Computed values

PBE0-D3(BJ)//ωB97X-D3(BJ) run on gas-phase dissociative electron attachment e⁻ + SiMe(vinyl) → SiMe⁻ + C2H3 (remark: not checked against measurements) finished: thermochemical threshold at 0 K = 2.63 eV
rev-vdW-DF2 on r2SCAN+rVV10 geometries run on one W adatom on free-standing monolayer 1H-MoS₂ carrying a columnar O double substitution of S (remark: the same calculation in r2SCAN+rVV10 missed its lab check; a lower state that displaces an atom of the sheet isn't counted) finished: binding energy at the most stable site, relative to the free atom (positive = bound) = 5.14 eV, energy of the lowest-energy site referenced to the adatom on the pristine sheet = -3.00 eV
r2SCAN meta-GGA run on GaN (P63mc) at a doping level of 2.7×10²¹ cm⁻³ (6.25% substitution of Ga by Mg), neutral dopants in a periodic supercell, undoped r2SCAN lattice parameters, without SOC (remark: not checked against measurements) finished: free holes per dopant = 1
CCSD(T)//ωB97X-D3(BJ) run on gas-phase dissociative electron attachment e⁻ + PHMe → PMe⁻ + H (remark: not checked against measurements) finished: thermochemical threshold at 0 K = 2.57 eV
rev-vdW-DF2//r2SCAN+rVV10 run on bare α-Al2O3(0001), reaction H2S → SH* + H* (dissociative adsorption), 1.37 nm² cell (remark: r2SCAN+rVV10 missed its lab check on barriers) finished: activation energy from the adsorbed state = 0.05 eV, ETS relative to separated reactants = -0.87 eV, backward reaction barrier = 0.42 eV
optB88-vdW on rev-vdW-DF2 geometries run on bare Cu(100), ordered monolayer of the carboxylic acid C9H18O2 (R-COOH → RCOO* + ½ H2, R = octyl), 3.94 molecules per nm², 1 per cell (remark: this kind of calculation missed its lab check; such changes were mostly too negative; noisy by about 0.05 eV) finished: ΔΦ = -0.78 eV
ωB97M-V/SMD//B3LYP-D4 with no outer waters run on aqueous conversion of [CoI(H2O)5]⁺ (octahedral, quartet) to [CoI(H2O)4]⁺ (trigonal bipyramidal, quartet), reaction balanced with liquid water (remark: not checked against measurements) finished: ΔG° at 25 °C = 14.1 kJ/mol
CCSD(T) with measured sublimation enthalpies and rev-vdW-DF2's formation energy of the solid run on the reaction TiI4(g) + 6 SiH2I2(g) → TiSi2(s) + 4 SiI4(g) + 6 H2(g) finished: reaction enthalpy ΔH at T = 298 K = -0.69 eV
harmonic transition-state theory on rev-vdW-DF2 run on AlClI₃* ⟶ AlClI₂* + I* at the Al-terminated (110) facet of γ-phase TiAl (remark: this method missed its lab check on barriers; a bond is so stretched that an adsorbate may be little more than its pieces; only an estimate, as no saddle converged) finished: base-10 logarithm of the forward reaction rate constant in s⁻¹ at 200 °C = 12.1, base-10 logarithm of the forward reaction rate constant in s⁻¹ at 300 °C = 12.2, base-10 logarithm of the forward reaction rate constant in s⁻¹ at 400 °C = 12.2
RPBE//rev-vdW-DF2 run on CH₃F(ads) on Mo(111) (remark: the same calculation in rev-vdW-DF2 missed its lab check) finished: adsorption energy E_ads (negative = bound) = -0.03 eV, ΔEf (vs. CH₄(g), HF(g), H₂(g)) = 1.18 eV
ωB97M-V//ωB97X-D3(BJ) run on gaseous Si(tBu)F3, name: (tert-butyl)trifluorosilane (remark: the ion is at best metastable) finished: Si 3p character of the excess-electron orbital in the relaxed anion = 43 %, Si 3s character of the excess-electron orbital in the relaxed anion = 23 %, F 2p character of the excess-electron orbital in the relaxed anion = 17 %, C 2p character of the excess-electron orbital in the relaxed anion = 5 %, proportion of the additional electron's orbital in the relaxed negative ion not described by the free atoms' occupied shells = 8 %, root-mean-square radius of the excess electron's orbital at the optimized anion geometry = 1.9 Å
B3LYP-D4/C-PCM run on fourth transition state in the aqueous cleavage of the Si-N bond of Si(CH3)(NH2)2-NHSiH3 (a cluster model of SiCN) by HF, 3 further explicit waters, etchant at 1 mol/L, associative path; at this point: Si-F forms finished: Si(central)–N(leaving) bond length = 1.755 Å, imaginary-mode frequency νi (magnitude) = 123 1/cm, bond-forming Si–F distance = 2.375 Å, angle θ between the incipient bond and the bond to the leaving group (LG) = 173 degrees